Formula  Space group  System  Theory  Remark  Change in rigid work of separation per Ta atom relative to the pure crystal [eV]  Critical stress σ$_{c}$ for rigid cleavage, estimated at the r²SCAN peak-stress opening [GPa]  Estimated change in peak cohesive stress (σ$_{max}$ − σ$_{max}$,pure)/σ$_{max}$,pure at the r2SCAN peak-traction opening [%]
cubic Mo  #229  cleavage through a sheet of Ta on Mo sites in the (100) plane, 2.52 Ta per nm² or 1 per 4 primitive cells of the plane, neutral cell, cut between atomic planes 1.58 Å apart  RPBE on rescaled r2SCAN geometries  not checked against measurements; may be of another magnetic state  0.17  37.5  1.0